First-principles data

Task: estimate the DD-PBE0 on HSE06 geometries result for a Tc-on-Al substitution (TcAl) in AlN (charge +1, spin 1/2, about Cs symmetry, nucleus: Al with 4 N at 1.86 to 1.92 Å, 3.14 Å from the atom with the most spin, mean of 2 alike) (remark: the isotropic part lacks core polarization).
Answer: isotropic ²⁷Al HFCC 6.58 MHz and ²⁷Al anisotropic hyperfine constant b (A∥ = a + 2b) 1.16 MHz